Be₃Mg₃S₅Te in P3m1, No. 156 by DFT-PBEsol -> static dielectric constant 8.0
MgCdTe₂ in Pmn2₁, No. 31 by DFT-r2SCAN -> static dielectric constant 8.7